First-principles data

With GAM, we obtain for a (100) slab of Ca₃Ga₂Ge₂ in Immm, No. 71 (10.1 Å thick) a WF of 3.5 eV. With v2-sregTM, we obtain for a (110) slab of Sn₅Te₆ in C2/m, No. 12 (6.2 Å thick) a WF of 4.6 eV. With GGA-PBEsol, we obtain for a (110) surface slab of Au₈Ag (~12 Å thick ({100} of the parent cubic lattice), outermost Au replaced by Pd) a WF of 5.1 eV. Calculations on the (110) surface of MgLa3Al2 in P4/mmm (10.6 Å film) with r2SCAN+SOC yield a WF of 2.8 eV.